* BIn2N4Sc (space group P3m1): DFT-r2SCAN volume 13 Å³/atom